HSE06 on r²SCAN geometries run on Si [Fd-3m], recoiling Si atom, single 20.6 eV recoil along [0.78 0.26 1] in a 144-atom cell at 0 K, 4-fold Si coordination, launched 25° from the vector to a bonded neighbour, initial line of flight passing 0.9 Å from the Si atom 3.7 Å ahead (remark: not checked against measurements) finished: potential energy over the perfect crystal's (at the trajectory's highest frame) = 18.60 eV
r²SCAN+rVV10 run on a parallel bilayer of BN in Ab Bc stacking, under a vertical pressure of 1 GPa, sites lettered from the bottom, anions in capitals (remark: not checked against measurements) finished: interlayer spacing between the facing atomic planes = 3.209 Å, electrostatic potential step (vacuum above minus below) = 142.0 mV, interlayer shear mode of rigid layers = 41.0 cm-1, interlayer breathing mode of rigid layers = 102.2 cm-1, mean electrostatic potential at the upper layer's atoms minus the lower's = 138.6 mV, electron transfer from the lower layer to the upper = -3.81 ×10¹² cm⁻²
LAK on r²SCAN geometries run on amorphous In-Ga-Zn oxide (In:Ga:Zn = 1:2:1), O atom (bonded to 2 In and 1 Ga; 3.93 Å from the defect) at interstitial H (charge -1; as a hydroxyl; nearest metals Ga at 2.3 Å, In at 2.5 Å, Ga at 2.6 Å, In at 2.8 Å and Ga at 2.9 Å) (remark: such values missed their lab check; a learned potential made the glass; it may ionize in a larger cell; metals trap two of the electrons, and in HSE06 such forms are almost never as stable as charge +1; includes a lasting rearrangement of the glass) finished: quadrupole coupling C_Q of ¹⁷O = 4.27 MHz
r²SCAN-D4//ωB97X-D3(BJ) run on gas-phase dissociative electron attachment e⁻ + InMe(NiPr2) → In(NiPr2)⁻ + CH3 (remark: not checked against measurements) finished: thermochemical threshold energy at 0 K = 0.46 eV
transition-state theory on CCSD(T)//PBE0-D3(BJ) run on gas-phase reaction Al(OEt)3 + H2S → Al(OEt)2(SH) + EtOH (remark: not checked against measurements; the saddle lies below the separated products; the reactants first form a complex; the barrier from the reactants' complex may be much higher) finished: log10 of the rate per molecule in s⁻¹ under 100 Pa of the co-reactant (200 °C) = 3.9, log10 of the rate per molecule in s⁻¹ under 100 Pa of the co-reactant (300 °C) = 3.6, log10 of the rate per molecule in s⁻¹ under 100 Pa of the co-reactant (400 °C) = 3.4
PBEsol run on m-phase ZrO2 (P21/c) with a germanium content of 6.25% of all cations, Zr30Ge2O64 SQS supercell, one configuration, matched to the polar phase's (001) plane at 0% biaxial strain, own lowest-energy orientation (remark: not checked against measurements) finished: shortest edge of the pseudocubic cell = 5.033 Å, middle edge of the pseudocubic cell = 5.274 Å, longest edge of the pseudocubic cell = 5.279 Å
r²SCAN+rVV10 run on a free-standing (001) film of 6 cation layers cut from antipolar orthorhombic (Pbca) ZrO2, indexed on a 10.1 × 5.3 × 5.1 Å cell, at +1.5% biaxial strain, bare (remark: not checked against measurements) finished: mean bond length of O bound to 2 cations (at the surface) = 1.97 Å, mean Bader charge of O bound to 2 cations (at the surface) = -1.23 e, mean bond length of O bound to 3 cations (at the surface) = 2.14 Å, mean Bader charge of O bound to 3 cations (at the surface) = -1.35 e, mean bond length of O bound to 4 cations (at the surface) = 2.26 Å, mean Bader charge of O bound to 4 cations (at the surface) = -1.39 e
r²SCAN on HSE06 geometries run on beta-Ga2O3 [C2/m], Mn on Ga's site, charge 0, spin 2, on the Ga site with 6 O at a mean 2.00 Å, about C1 symmetry, nucleus: Mn with 6 O at 1.92 to 2.21 Å, part of the defect and with the most spin (remark: not checked against measurements) finished: quadrupole coupling eQVzz/h of ⁵⁵Mn = -53.0 MHz
ωB97M-V/SMD//B3LYP-D4 run on aqueous Si–Cl bond breaking by H2O with HF as promoter in SiH2(SiH3)–Cl (cluster model for Si following halogen-based etching), plus 3 explicit H2O, etchant conc. 1 M, proceeding associatively (remark: this method missed its lab check; rough, as its top isn't a saddle) finished: Gibbs energy barrier at 25 °C (largest rise from the reactants or any minimum reached first) = 33.5 kJ/mol, log10 of the Eyring rate per bond in s⁻¹ (25 °C, 1 mol/L of etchant) = 6.9, log10 of the second-order Eyring rate constant per bond in L mol⁻¹ s⁻¹ (25 °C, dilute limit) = 6.9
optB88-vdW//rev-vdW-DF2 run on SiH3N(CH3)2* → SiH2N(CH3)2* + H* on the Si-terminated NiSi2(111) surface (remark: not checked against measurements) finished: reaction energy (each species adsorbed separately) = -0.43 eV
PBE0-D3(BJ)//ωB97X-D3(BJ) run on the reactant complex of the gas-phase reaction MoCl5 + Si(O)(OSiH3)2 → Mo(OSiCl(OSiH3)2)Cl4, doublet; second reactant: a molecular model of a silanone, which is an Si=O; surface modeled: silica (remark: not checked against measurements) finished: enthalpy at 298 K relative to the separated reactants = -63.1 kJ/mol
ωB97M-V//ωB97X-D3(BJ) run on electron-induced dipolar dissociation of gaseous WS2 into S⁻ and WS⁺ (remark: not checked against measurements; a ground state's spin is unsure) finished: thermochemical threshold energy at 0 K = 10.51 eV
PBEsol on HSE06 geometries run on α-Al2O3 [R-3c], O–O complex (O_{i}–O_{i}), charge +2, spin 1, about C1 symmetry, nucleus: Al with 6 O at 1.83 to 2.00 Å, 1.86 Å from the atom with the most spin finished: quadrupole coupling eQVzz/h of ²⁷Al = -3.36 MHz, net spin on the atom (in its Voronoi cell) = -0.003 electrons
r²SCAN+rVV10 with PBEsol's Born charges and ε∞ run on Ba4Hf3O10 in the Ruddlesden-Popper structure, stress-free, space group I4/mmm, the ideal Ruddlesden-Popper cell's axes a ≤ b, single domain at 0 K and fixed strain (remark: not checked against measurements) finished: permittivity between fields of ±1 MV/cm (along b) = 32.2, polarization induced by 1 MV/cm (along b) = 2.76 μC/cm², energy density stored at 1 MV/cm (along b) = 1.37 J/cm³
PBE0-D3(BJ)//ωB97X-D3(BJ) run on the gas-phase dissociative ionization e⁻ + HNMe2 → NMe2 + H⁺ + 2 e⁻, parent molecule: dimethylamine finished: thermochemical threshold energy at 0 K = 17.41 eV
PBEsol + Boltzmann transport with a constant mean free path run on MgCd [Pmma], r²SCAN meta-GGA geometry, axes labelled c, a, b from longest to shortest (remark: the same calculation in r2SCAN missed its lab check) finished: ordinary weak-field Hall coefficient at 295 K (negative if electron-like) (field along a) = 1.82 ×10⁻¹⁰ m³/C, ordinary weak-field Hall coefficient at 295 K (negative if electron-like) (field along b) = 0.328 ×10⁻¹⁰ m³/C, ordinary weak-field Hall coefficient at 295 K (negative if electron-like) (field along c) = 1.82 ×10⁻¹⁰ m³/C, ordinary weak-field Hall coefficient at 295 K (negative if electron-like) (averaged over directions) = 1.32 ×10⁻¹⁰ m³/C